Compound & Symmetry & Method & Remark & Total magnetic moment per atom [μB per atom] \\
\hline
barium ruthenium zinc phosphide Ba$_{2}$Ru$_{3}$ZnP$_{4}$ & P4/nmm, #129 & r²SCAN+rVV10 & - & 0.0 \\
NbMo$_{4}$B$_{2}$As & I4/mcm, #140 & r²SCAN+rVV10 & - & 0.0 \\
Sc2Ni2Cl & P63/mmc & r2SCAN & - & 0.0 \\
Y$_{2}$PoO$_{2}$ & C2/c, #15 & HSE06 & - & 0.0 \\
Hf$_{2}$Ir$_{5}$Au intermetallic & P4/mmm, #123 & r2SCAN & - & 0.0 \\
AlRh2V3O12 & C2/m & r2SCAN & - & 0.0 \\
MgCu2-type TmPt$_{2}$ & - & r2SCAN & 4f moments left out & 0.0 \\
sodium scandium bromide Na$_{3}$ScBr$_{6}$ & R$\bar{3}$, #148 & r²SCAN+rVV10 & - & 0.0 \\